## La4MgN (P-1), O substituting for N, on 1 of 6 sublattice sites
r2SCAN results
near-Fermi-level density of states (DOS, window half-width ≈ 0.4 eV): 0.995 states/eV per atom

## Ni2VZn (P4/mmm), neutral interstitial O atom, supercell of 32 atoms
HSE06 results
near-Fermi-level density of states (DOS, window half-width ≈ 0.4 eV): 0.487 states/eV per atom

## Au9PdPt2 (P4/mmm)
r2SCAN results
near-Fermi-level density of states (DOS, window half-width ≈ 0.4 eV): 0.389 states/eV per atom

## C5Hf2Ti6 (Cm), neutral Ti-site vacancy (site 3 of 4), supercell of 26 atoms
HSE06 results
near-Fermi-level density of states (DOS, window half-width ≈ 0.4 eV): 0.392 states/eV per atom